Computed values

The reaction Ru(chd)(CO)3 → Ru(chd)(CO)2* + CO* (Ru(chd)(CO)3 = tricarbonyl(1,3-cyclohexadiene)ruthenium) at a full inhibitor layer of trimethoxy(propyl)silane (bound by Si(nPr)(OMe)3 → SiC6H15O3* + ½ H2; 1.9 per nm²) on clean Ru(0001) surface (A = 1.57 nm² per cell) was studied in rev-vdW-DF2//r2SCAN+rVV10 (remark: not checked against measurements; the inhibitors move aside, over an unknown barrier), where its adsorbed-product state energy with respect to the isolated reactants equals -1.78 eV.
F_i defect in amorphous Ga-Zn oxide, cation ratio Ga:Zn = 5:1 (charge state -1, fluoride ion, F–Ga bond lengths 1.93 and 1.93 Å) was studied in r²SCAN (remark: a learned potential made the glass), where its highest harmonic wavenumber of the defect with the host atoms frozen equals 483 1/cm and its q_Bader of that F equals -0.80 e.
The etch step Cl2(g) → 2 Cl (each on 3 Ti) (Cl2 breaking its Cl-Cl bond) on bare Ti(0001) (1.19 nm² cell) was studied in RPBE//r2SCAN+rVV10 (remark: not checked against measurements; its electronic state is in doubt; r2SCAN+rVV10's magnetism here may be an artefact), where its energy of the product relative to the separated reactants equals -6.27 eV.
Within GGA-PBEsol, the band of the symmetric Si-H stretch of SiH2 bonded to two Ge (one mode per cell) at the reacting site after the step SiH2(g) → SiH2* (at neighbouring atoms of two dimers in one row (bare Ge and bare Ge)) on (2×1) reconstruction of clean Si(001) (in-plane cell area of 2.4 nm²) (remark: not checked against measurements; the product may have lower forms; rough, from few k-points) is found to have an integrated IR absorption intensity per cell, summed over both in-plane polarisations of 150 km/mol.
The reaction [C4H7O2]* + Mo(CO)6 → [C4H7O2]Mo(CO)5* + CO at a full inhibitor layer of butanoic acid (bound by nPrCOOH + OH* → C4H7O2* + H2O; 3.4 per nm²), less one molecule per cell, on a-SiO2 slab with 4.1 surface OH per nm² (A = 1.45 nm² per cell) was studied in HSE06-D3(BJ)//r2SCAN+rVV10 (remark: not checked against measurements; one patch of a glass that a learned potential made; the slab has a lower form), where its adsorbed-product state energy with respect to the isolated reactants equals 0.35 eV and its reaction energy from the separated reactants to the separated products equals 0.38 eV.
Within r2SCAN+rVV10 on r2SCAN geometries, cleavage through a sheet of Zr on Al sites in the (111) plane of Al (Fm-3m) (3.63 Zr per nm² or 1 per 4 primitive cells of the plane, neutral cell, cut between atomic planes 2.30 Å apart) (remark: not checked against measurements) is found to have a change in rigid work of separation per Zr atom relative to the pure crystal of 0.33 eV, a maximum traction under rigid separation (estimated at the r2SCAN peak-traction opening) of 14.7 GPa and a relative change in maximum cleavage stress with respect to the pristine crystal, estimated at the separation where the r²SCAN traction peaks of 4.7 %.
Within r²SCAN, Ga on the N site in wurtzite gallium nitride (P6_3mc) (net magnetization 1 μB (q = -1), 0 μB (q = -2)) (remark: one charge would lose its carrier to a band; such values missed their lab check) is found to have a reorganization energy in charge state -1, from the optimized geometry of charge state -2 of 0.48 eV, a Huang–Rhys factor in charge state -1, starting from the geometry of charge state -2 of 13, an effective phonon energy at charge -1, -1/-2 configuration coordinate of 29 meV, a reorganization energy in charge state -2, from the optimized geometry of charge state -1 of 0.48 eV, a Huang–Rhys factor in charge state -2, starting from the geometry of charge state -1 of 13 and an effective phonon energy at charge -2, -1/-2 configuration coordinate of 29 meV.
Within ωB97M-V/SMD//B3LYP-D4, the aqueous cleavage of the Sn-O bond of Sn(OH)3-OZn(OH)(H2O)2 (a cluster model of an oxide of In, Ga, Zn or Sn, such as IGZO or ITO) by H2O2 (keeping its O-O bond) (3 additional explicit water molecules, 1 M etchant, pathway in which the metal first binds the incoming group) (remark: this method missed its lab check; the change with temperature is unreliable; another path, with a much lower barrier, may be taken instead; the metal has fewer neighbors than in many solids, so may react far more easily than its film; the metal may hold too few waters; ωB97M-V's barriers on metals are below measured ones; forms with a further bridge, which can be much lower, were left out) is found to have an overall free-energy barrier ΔG‡ (80 °C, largest climb from the reactants or any earlier minimum) of 62.6 kJ mol⁻¹ and a log10 of the pseudo-first-order Eyring rate constant per bond in s⁻¹ at 80 °C and 1 mol/L etchant of 3.6.
An Y substitutional on Si in zirconium silicate (ZrSiO4) (I4_1/amd) (μi = μi(pure element) for every species) was studied in HSE06 (remark: a hybrid suits this metal reservoir poorly; not checked against measurements), where its defect formation energy at mid-gap equals 2.76 eV, its thermodynamically stable charge state at EF = E_VBM + Eg/2 equals -1 e and its ΔEf(q = -1) with the Fermi energy at the VBM equals 5.98 eV.
the aqueous species Ni(CH2N5)(H2O)5⁺ (octahedral, triplet, ligand bound by 1 ring N; ligand, in any protonation state: 5-aminotetrazolate) was studied in B3LYP-D4/C-PCM with no outer waters, where its bond length r(O-H) at the H bearing the most positive charge equals 0.971 Å, its zero-point energy equals 468.7 kJ mol⁻¹ and its CN_Ni equals 6.
An O atom (neighbours Ga at 1.85 Å (which has 3 O), Ga at 1.90 Å (4 O), In at 2.19 Å (5 O); 3.07 Å from the defect) at an O vacancy (charge +1; the missing O was bonded to 1 In, 1 Ga and 2 Zn; nearest metals Ga at 1.9 Å, Zn at 2.2 Å, Zn at 2.3 Å, In at 2.5 Å and Zn at 3.3 Å) in glassy InGaZnO4 was studied in HSE06 on r2SCAN geometries (remark: not checked against measurements; a learned potential made the glass; it may ionize in a larger cell; this form is never the stable one in HSE06), where its ¹⁷O isotropic hyperfine coupling constant equals -71.2 MHz, its ¹⁷O hyperfine principal value (smallest in magnitude) equals -63.0 MHz, its principal ¹⁷O HFCC (middle in magnitude) equals -63.4 MHz and its oxygen-17 principal hyperfine parameter A of largest magnitude equals -87.1 MHz.
the gas-phase dissociative ionization e⁻ + GaCl2(NEt2) → GaCl(NEt2)⁺ + Cl + 2 e⁻ was studied in B2GP-PLYP-D3(BJ)//ωB97X-D3(BJ) (remark: not checked against measurements), where its Eth (thermochemical, 0 K) equals 11.02 eV.